Relaxed structures from a DFT study of these cases:
- H2O adsorbed on a full inhibitor layer of trimethoxy(propyl)silane (bound by Si(nPr)(OMe)3 + H* → SiC5H13O2* + CH4O; 1.8 per nm²) on TiN(111), with a full layer of O in the places of the next N, and H on one O in three
- the reaction C5H13O3Si* + H2O → C5H14O3Si + OH* at a full inhibitor layer of trimethoxy(propyl)silane (bound by Si(nPr)(OMe)3 + H* → SiC5H13O2* + CH4O; 1.8 per nm²) on TiN(111), with a full layer of O in the places of the next N, and H on one O in three
- the reaction C5H13O2Si* + H2O → C5H14O3Si + H* at a full inhibitor layer of trimethoxy(propyl)silane (bound by Si(nPr)(OMe)3 + H* → SiC5H13O2* + CH4O; 1.8 per nm²) on TiN(111), with a full layer of O in the places of the next N, and H on one O in three

They can include metastable forms and reference structures, such as a clean host or a free molecule. Learned potentials proposed many of the starting structures, and made any amorphous part.

A slab (C10H31N63O46Si2Ti84), relaxed in r2SCAN+rVV10 with the first 84 atoms held:
236
Lattice="13.6884 0 0 -6.8442 11.8545 0 0 0 30" pbc="T T F"
O 4.563 0 6
O 1.629 0.565 6
O 12.385 1.129 6
O 9.452 1.694 6
O 6.518 2.258 6
O 3.585 2.823 6
O 0.652 3.387 6
O -2.281 3.952 6
O 8.474 4.516 6
O 5.541 5.081 6
O 2.607 5.645 6
O -0.326 6.21 6
O -3.259 6.774 6
O 7.496 7.339 6
O 4.563 7.903 6
O 1.63 8.467 6
O -1.304 9.032 6
O -4.237 9.597 6
O 6.518 10.161 6
O 3.585 10.726 6
O 0.652 11.29 6
Ti 9.126 0 6.95
Ti 6.192 0.565 6.95
Ti 3.259 1.129 6.95
Ti 0.326 1.694 6.95
Ti 11.081 2.258 6.95
Ti 8.148 2.823 6.95
Ti 5.215 3.387 6.95
Ti 2.281 3.952 6.95
Ti -0.652 4.516 6.95
Ti 10.103 5.081 6.95
Ti 7.17 5.645 6.95
Ti 4.237 6.21 6.95
Ti 1.304 6.774 6.95
Ti -1.63 7.339 6.95
Ti -4.563 7.903 6.95
Ti 6.192 8.467 6.95
Ti 3.259 9.032 6.95
Ti 0.326 9.597 6.95
Ti -2.607 10.161 6.95
Ti -5.541 10.726 6.95
Ti 5.215 11.29 6.95
N 0 0 8.169
N 10.755 0.565 8.169
N 7.822 1.129 8.169
N 4.889 1.694 8.169
N 1.956 2.258 8.169
N -0.978 2.823 8.169
N 9.777 3.387 8.169
N 6.844 3.952 8.169
N 3.911 4.516 8.169
N 0.978 5.081 8.169
N -1.956 5.645 8.169
N 8.8 6.21 8.169
N 5.866 6.774 8.169
N 2.933 7.339 8.169
N 0 7.903 8.169
N -2.933 8.467 8.169
N 7.822 9.032 8.169
N 4.889 9.597 8.169
N 1.956 10.161 8.169
N -0.978 10.726 8.169
N -3.911 11.29 8.169
Ti 4.563 0 9.389
Ti 1.629 0.565 9.389
Ti 12.385 1.129 9.389
Ti 9.452 1.694 9.389
Ti 6.518 2.258 9.389
Ti 3.585 2.823 9.389
Ti 0.652 3.387 9.389
Ti -2.281 3.952 9.389
Ti 8.474 4.516 9.389
Ti 5.541 5.081 9.389
Ti 2.607 5.645 9.389
Ti -0.326 6.21 9.389
Ti -3.259 6.774 9.389
Ti 7.496 7.339 9.389
Ti 4.563 7.903 9.389
Ti 1.63 8.467 9.389
Ti -1.304 9.032 9.389
Ti -4.237 9.597 9.389
Ti 6.518 10.161 9.389
Ti 3.585 10.726 9.389
Ti 0.652 11.29 9.389
N 6.2 0.566 10.609
N 3.266 1.125 10.614
N 0.322 1.696 10.612
N 11.082 2.255 10.614
N 8.148 2.822 10.618
N 5.217 3.392 10.613
N 2.285 3.945 10.612
N -0.649 4.518 10.609
N 10.107 5.077 10.617
N 7.174 5.648 10.614
N 4.242 6.208 10.615
N 1.308 6.777 10.617
N -1.626 7.339 10.612
N 9.122 7.896 10.612
N 6.193 8.47 10.611
N 3.268 9.03 10.616
N 0.328 9.597 10.607
N -2.605 10.156 10.606
N -5.54 10.728 10.619
N 5.213 11.289 10.613
N 2.283 11.848 10.611
Ti 13.685 0.002 11.838
Ti 10.742 0.574 11.842
Ti 7.843 1.123 11.836
Ti 4.908 1.692 11.832
Ti 1.957 2.237 11.822
Ti -0.984 2.834 11.838
Ti 9.775 3.384 11.842
Ti 6.858 3.956 11.841
Ti 0.993 5.081 11.824
Ti -1.945 5.643 11.844
Ti 2.943 7.338 11.833
Ti 0.009 7.908 11.832
Ti -2.941 8.467 11.843
Ti 7.833 9.026 11.822
Ti 1.953 10.141 11.838
Ti -0.971 10.731 11.831
Ti -3.901 11.279 11.844
Ti 3.905 4.521 11.858
Ti 8.804 6.198 11.859
Ti 5.879 6.786 11.851
Ti 4.904 9.59 11.861
N -3.258 6.775 13.045
N 4.547 -0.001 13.056
N 1.631 0.573 13.063
N 12.403 1.11 13.065
N 9.453 1.698 13.082
N 6.514 2.259 13.063
N 3.591 2.829 13.06
N 0.656 3.384 13.069
N -2.271 3.945 13.068
N 8.476 4.529 13.083
N 5.542 5.068 13.065
N 2.615 5.639 13.061
N -0.33 6.198 13.06
N 7.493 7.343 13.083
N 4.549 7.894 13.077
N 1.637 8.463 13.07
N -1.284 9.015 13.057
N -4.234 9.61 13.055
N 6.514 10.149 13.067
N 3.602 10.721 13.06
N 0.66 11.305 13.06
Ti 6.119 0.53 14.237
Ti 11.135 2.198 14.234
Ti 8.109 2.86 14.199
Ti 10.172 5.095 14.209
Ti 1.3 6.72 14.175
Ti -4.524 7.935 14.183
Ti 0.343 9.663 14.243
Ti -2.545 10.121 14.229
Ti -5.579 10.756 14.183
Ti 2.336 11.806 14.243
Ti 3.279 1.206 14.253
Ti 0.331 1.691 14.319
Ti 5.211 3.392 14.331
Ti 2.266 3.953 14.291
Ti -0.651 4.509 14.325
Ti 7.102 5.618 14.277
Ti 4.275 6.181 14.257
Ti -1.705 7.321 14.266
Ti 6.13 8.436 14.266
Ti 3.266 9.079 14.268
Ti 5.219 11.288 14.332
O 3.91 4.503 15.245
O 10.758 0.554 15.274
O 4.908 1.693 15.26
O 1.959 2.248 15.267
O -0.97 2.822 15.262
O 6.85 3.941 15.279
O 0.982 5.083 15.265
O -1.935 5.648 15.283
O 5.876 6.775 15.289
O -0.013 7.912 15.326
O -2.935 8.477 15.253
O 4.9 9.598 15.27
O 1.948 10.146 15.261
O -0.968 10.721 15.255
O -3.886 11.288 15.339
O -6.83 11.847 15.271
O 7.816 1.12 15.387
O 9.793 3.38 15.394
O 8.82 6.213 15.373
O 2.89 7.31 15.517
O 7.841 9.044 15.495
H 7.743 1.092 16.346
H 8.883 6.507 16.306
H 0.255 7.778 16.274
H -4.013 11.097 16.294
H 9.845 3.395 16.354
Si 7.998 9.074 17.149
H 2.47 4.175 17.246
Si 2.76 7.246 17.188
H 4.606 5.732 17.351
H 3.315 10.594 17.375
H 1.591 0.633 17.477
H 4.789 3.307 17.544
O 1.129 7.267 17.513
O 8.993 7.82 17.538
H -2.657 8.171 17.538
O -4.905 10.451 17.61
H 0.346 5.345 17.667
H 6.059 7.846 17.804
O 3.368 8.591 17.843
H 5.653 9.529 17.77
H 1.768 9.922 17.923
C 3.693 5.837 17.95
C 3.051 4.452 18.126
C 6.437 8.837 18.081
C 2.85 9.889 18.066
H -6.636 11.553 18.052
C -5.55 11.641 18.099
C 0.349 6.291 18.21
C -3.452 7.905 18.236
H -0.67 6.673 18.266
C 4.1 3.379 18.388
H 3.64 2.397 18.523
H -3.251 6.926 18.672
H 4.025 6.21 18.926
H 2.348 4.481 18.964
H -3.507 8.65 19.032
H 3.086 10.178 19.094
H -5.23 11.806 19.129
H 0.734 6.148 19.221
H 4.682 3.609 19.285
C 6.693 8.907 19.597
H 7.633 8.4 19.844
H 6.83 9.951 19.894
H 5.517 7.212 20.241
H 4.608 8.716 20.166
C 5.576 8.287 20.426
H 5.748 8.433 21.495

A molecule (C5H14O3Si), relaxed in r2SCAN+rVV10:
23
C5H14O3Si
Si -0.072 0.805 -0.049
C 1.677 -2.04 -0.275
C 2.266 -0.808 0.4
C 1.75 0.509 -0.195
H 0.593 -2.08 -0.152
H 1.881 -2.035 -1.348
H 2.097 -2.957 0.143
H 2.033 -0.832 1.467
H 3.357 -0.837 0.317
H 2.254 1.354 0.289
H 2.015 0.574 -1.257
C -2.116 0.335 -1.778
O -0.905 -0.059 -1.152
H -2.942 0.368 -1.061
H -2.018 1.319 -2.241
H -2.35 -0.402 -2.546
C -1.819 0.276 1.915
O -0.472 0.379 1.48
H -1.818 0.082 2.987
H -2.373 1.201 1.727
H -2.328 -0.549 1.409
O -0.505 2.365 -0.349
H -0.204 3.032 0.269
